DFT results

Crystal, Space group, System, Functional, Remark, CBM depth below vacuum [eV], experiment
Al2SeS, Pmn21, "(100) surface, 5.6 Å film", PBE0@PBE, -, 3.77, -
cesium chloride, No. 221, "(110) slab, 14.0 Å thick", PBE+D4, -, 0.91, -
CdHg₂Te₃, No. 44, "(010) slab, 20.7 Å thick", AM05, -, 4.31, -
LiI, Fm-3m, "(110) surface, 8.5 Å film", DFT (r2SCAN), -, 1.80, LiI (Fm-3m): electron affinity = 1.4 eV
Br₂Cl₃Li₅, No. 166, "(11-20) slab, 3.6 Å thick", hybrid DFT (HSE06), -, 1.58, -
MgO₂Pb, No. 129, "(100) slab, 8.0 Å thick", AM05, "doubtful: the run may have ended in a false, metastable or unconverged electronic or spin state", 3.16, -
O₆Pb₂SnTi, No. 38, "(010) slab, 4.0 Å thick", DFT (PBE), -, 3.66, -
AuHO₂, No. 31, "two-dimensional crystal, 5 ML", rVV10, doubtful, 5.44, -
CaO₆SrTi₂, -, "film, in (100) orientation,, about 8 Å thick, with selenium in place of the outermost oxygen", DFT (PBE), -, 5.76, -
GePtZr, No. 216, "(110) slab, 8.7 Å thick", DFT (r2SCAN), -, 3.89, -
SnGe, P63mc, "(10-10) surface, 11.1 Å film, hydrogen-capped", DFT (PBE), -, 3.75, -
bismuth selenochloride, No. 62, "(001) slab, 11.7 Å thick", DFT (PBE), -, 4.37, -
Cs2NiO2, I4/mmm, "(110) surface, 12.3 Å film", DFT (PBEsol), -, 2.70, -
SeTeTi, -, two-dimensional crystal, DFT (r2SCAN), doubtful, 5.15, -
AgTe₂Y, No. 113, "(100) slab, 6.9 Å thick", HSE06@PBE, -, 3.72, -
GeSiO4, C2221, "(110) surface, 15.2 Å film", DFT (PBE), -, 4.30, -
Cd₂HgTe₃, No. 119, "(100) slab, 9.4 Å thick", r²SCAN+D4, -, 4.10, -
As₄Ga₂In₃Sb, No. 44, "(100) slab, 8.5 Å thick", DFT (r2SCAN), -, 3.89, -
H₂NiO₂, No. 164, "two-dimensional crystal, layer count 1", r²SCAN+rVV10, -, 1.04, -
BeCd₂Mg₂Te₅, No. 160, "(11-20) slab, 6.8 Å thick", DFT (PBE), -, 3.62, -
InP, -, "(110) film, about 8 Å thick, with Sb for the outermost P", HSE06@PBE, -, 3.41, -
GeSi₃, No. 31, "(100) slab, 3.9-Å-thick slab passivated with hydrogen", DFT (r2SCAN), -, 2.53, -
Ga2AlP2As, P3m1, "(11-20) surface, 4.0 Å film", PBEsol+D3, -, 3.64, -
scandium aluminate, No. 161, "(11-20) slab, 5.1 Å thick", DFT (r2SCAN), -, 2.59, -